DFT results

Sr2CdTeO6 in P21/c by r2SCAN meta-GGA → Wulff shape elongation 1.03, degree of flatness of the equilibrium particle shape 1.02, relative area of the most exposed facet family in the Wulff construction 29 %, ⟨γ⟩_Wulff 1.21 J/m2, formation energy at a particle size of 5 nm -2.043 eV per atom, Wulff shape sphericity Ψ 0.95
Y6O in Pnma by r2SCAN meta-GGA → Wulff shape elongation 1, degree of flatness of the equilibrium particle shape 1.05, relative area of the most exposed facet family in the Wulff construction 16 %, ⟨γ⟩_Wulff 1.041 J/m2, formation energy at a particle size of 5 nm -0.628 eV per atom, Wulff shape sphericity Ψ 0.96
La3Nb8O24 in C2/m by r2SCAN meta-GGA (remark: with most of the surface rearranged) → Wulff shape elongation 1.07, degree of flatness of the equilibrium particle shape 1, relative area of the most exposed facet family in the Wulff construction 32 %, ⟨γ⟩_Wulff 1.032 J/m2, formation energy at a particle size of 5 nm -3.030 eV per atom, Wulff shape sphericity Ψ 0.93
thulium neptunium oxide (Tm2NpO6) in P42/mnm by r2SCAN meta-GGA → Wulff shape elongation 1.25, degree of flatness of the equilibrium particle shape 1, relative area of the most exposed facet family in the Wulff construction 35 %, ⟨γ⟩_Wulff 1.20 J/m2, formation energy at a particle size of 5 nm -3.486 eV per atom, Wulff shape sphericity Ψ 0.94
ZnGeO3 in C2/c by r2SCAN meta-GGA (remark: with most of the surface rearranged) → Wulff shape elongation 1.28, degree of flatness of the equilibrium particle shape 1.35, relative area of the most exposed facet family in the Wulff construction 42 %, ⟨γ⟩_Wulff 0.91 J/m2, formation energy at a particle size of 5 nm -1.651 eV per atom, Wulff shape sphericity Ψ 0.878
CuAu-ordered GaAs0.5P0.5 by r2SCAN+rVV10 → Wulff shape elongation 1.008, degree of flatness of the equilibrium particle shape 1, relative area of the most exposed facet family in the Wulff construction 65 %, ⟨γ⟩_Wulff 0.95 J/m2, formation energy at a particle size of 5 nm -0.304 eV per atom, Wulff shape sphericity Ψ 0.92
CaNbN2 in R-3m by r2SCAN meta-GGA → Wulff shape elongation 1.07, degree of flatness of the equilibrium particle shape 1, relative area of the most exposed facet family in the Wulff construction 100 %, ⟨γ⟩_Wulff 0.876 J/m2, formation energy at a particle size of 5 nm -1.277 eV per atom, Wulff shape sphericity Ψ 0.81
hafnium boride (Hf5B6) in Cmmm by r2SCAN meta-GGA → Wulff shape elongation 1.01, degree of flatness of the equilibrium particle shape 1.323, relative area of the most exposed facet family in the Wulff construction 44 %, ⟨γ⟩_Wulff 2.56 J/m2, formation energy at a particle size of 5 nm -0.605 eV per atom, Wulff shape sphericity Ψ 0.91
Ni2Mn3O8 in C2/m by r2SCAN+U → Wulff shape elongation 1.01, degree of flatness of the equilibrium particle shape 1.979, relative area of the most exposed facet family in the Wulff construction 36 %, ⟨γ⟩_Wulff 1.14 J/m2, formation energy at a particle size of 5 nm -1.569 eV per atom, Wulff shape sphericity Ψ 0.86
CuV6O15 in P1 by r2SCAN meta-GGA → Wulff shape elongation 1.2, degree of flatness of the equilibrium particle shape 1.655, relative area of the most exposed facet family in the Wulff construction 46 %, ⟨γ⟩_Wulff 0.48 J/m2, formation energy at a particle size of 5 nm -2.323 eV per atom, Wulff shape sphericity Ψ 0.83
Ca3Ni8In4 in P63mc by r2SCAN+rVV10 → Wulff shape elongation 1.09, degree of flatness of the equilibrium particle shape 1, relative area of the most exposed facet family in the Wulff construction 43 %, ⟨γ⟩_Wulff 1.40 J/m2, formation energy at a particle size of 5 nm -0.082 eV per atom, Wulff shape sphericity Ψ 0.96
zirconium oxide (Zr3O) in P6322 by r2SCAN meta-GGA → Wulff shape elongation 1.06, degree of flatness of the equilibrium particle shape 1, ⟨γ⟩_Wulff 1.82 J/m2, formation energy at a particle size of 5 nm -1.256 eV per atom, Wulff shape sphericity Ψ 0.95, area fraction of {0001} facets in the Wulff shape 9.3 %